{"formula": "low-density a-InGaZnO4 model with ρ = 5.53 g·cm⁻³", "case": "In atom (neighbours O at 2.14, 2.19, 2.19, 2.23, 2.32 and 2.33 Å; nearest metal Zn at 3.04 Å; 4.88 Å from the defect) at an O vacancy (charge +1; the missing O was bonded to 3 In; nearest metals In at 1.9 Å, In at 2.0 Å, In at 2.6 Å, Ga at 2.9 Å and In at 3.1 Å)", "xc": "HSE06 on r2SCAN geometries", "remark": "not checked against measurements; a learned potential made the glass; this method's Ga and In couplings were 30 to 70% too small in two measured radicals; the isotropic part lacks core polarization; this form is never the stable one in HSE06", "¹¹⁵In Fermi contact hyperfine coupling [MHz]": 77.6, "¹¹⁵In hyperfine interaction along the principal axis of weakest coupling [MHz]": 76.0, "second-strongest principal hyperfine coupling to the indium-115 nucleus [MHz]": 76.3, "¹¹⁵In hyperfine coupling tensor principal component (largest in magnitude) [MHz]": 80.6}